Calculated properties

| Compound | Symmetry | System | Theory | Remark | Result |
|---|---|---|---|---|---|
| monoclinic HfO2 | P21/c | Si on Hf's site next to a vacancy of O, on the O site with 3 Hf neighbours at a mean 2.08 Å, net spin 1 μB at charge -1 and 0 μB at charge -2 | HSE06 | - | configuration coordinate displacement ΔQ for the -1/-2 transition 2.49 amu^½ Å; largest atomic displacement between the -1 and -2 charge states 0.14 angstrom |
| (101) face of α-cristobalite (SiO2) bearing 4.9 NH2 per square nanometre | - | reaction N-H* + GaMe3 → N-GaMe2* + CH4 (first ligand exchange), 1.63 nm² surface cell | transition-state theory on RPBE//r2SCAN+rVV10 | r2SCAN+rVV10 missed its lab check on barriers; the surface is metastable, as it has a lower form | base-10 log of the elementary-step rate constant, in s⁻¹, from the adsorbed initial state at 300 °C 1.2 |